Computed values

formula	case	theory	remark	result
OH-terminated amorphous Al2O3 (7.2 OH nm⁻²)	reaction O-H* + MoO2Cl2 → O-MoO2Cl* + HCl at a full inhibitor layer of 1,2,4-triazole (bound by triazole + OH* → C2H2N3* + H2O; 2.7 per nm²), surface cell area 1.11 nm²	optB88-vdW//r2SCAN+rVV10	not checked against measurements; from a constrained structure, not a true saddle; one patch of a glass that a learned potential made; the slab has a lower form	transition-state energy relative to the separated reactants -0.39 eV; ΔE‡ (from the adsorbed state) 0.97 eV
H-terminated Si(110) (one H per top Si atom) with 1.6 H per nm² additionally adsorbed	removal of one surface atom as SiH2(g), 1.25 nm² supercell	r2SCAN+rVV10	not checked against measurements; a rebuilt layer, which a real surface needn't reach; an upper bound	energy required for removal at the least strongly held site found, any ligands being taken from the surface 3.78 eV